DFT results

1. HfO₂(-111) (monoclinic, hydroxylated, 2.3 terminal OH nm⁻² + 2.3 bridging OH nm⁻²), surface Hf atom (bonded to 5 O, and to O of the adsorbate; 1.5 Å below the adsorbate-free surface's top heavy atom) beside intact adsorbed HCHO, at a coverage of 0.76/nm²: r2SCAN+rVV10 (remark: a bond of the surface opens) shortest bond length Hf-O 2.07 Å, longest bond length Hf-O 2.15 Å, bond length Hf-O (to the adsorbate) 2.03 Å
2. TiN(111) slab capped by a complete layer of NH in place of the next N plane, Hf atom (bonded to 4 O, and to 3 N of the surface) of intact adsorbed Hf(OMe)4, at a coverage of 1.08/nm²: r2SCAN+rVV10 (remark: an idealized termination) shortest bond length Hf-O 2.01 Å, longest bond length Hf-O 2.07 Å, shortest bond length Hf-N (to the surface) 2.38 Å, longest bond length Hf-N (to the surface) 2.53 Å, height above the adsorbate-free surface's top heavy atom 1.8 Å